{"formula": "a-InGaZnO4 model prepared by cooling at 270 K/ps", "case": "nearest metal to an H on metal at interstitial H (charge -1)", "xc": "LAK ΔSCF on r²SCAN geometries", "remark": "not checked against measurements; a learned potential made the glass; without the cell's charged background, about 0.2 eV higher per unit of positive charge; some sites include a lasting rearrangement of the glass; most sites probably have a lower form", "ΔEB(Ga 2p) relative to the Ga average in the defect-free film (mean of 12 sites where the atom is Ga) [eV]": -0.29, "lowest Ga 2p chemical shift from the mean gallium binding energy in the defect-free film (12 sites where the atom is gallium) [eV]": -0.63, "Ga 2p chemical shift with respect to the average Ga 2p binding energy in the defect-free film, highest of 12 sites where that atom is gallium [eV]": 0.18, "relative Ga 2p binding energy (Ga mean in the defect-free film set to zero), mean across the 5 sites with 3 O + 1 H coordination [eV]": -0.27, "relative Ga 2p binding energy (Ga mean in the defect-free film set to zero), mean across the 7 sites with 4 O + 1 H coordination [eV]": -0.31, "ΔEB(In 3d) relative to the In average in the defect-free film (mean of 6 sites where the atom is In) [eV]": -0.05}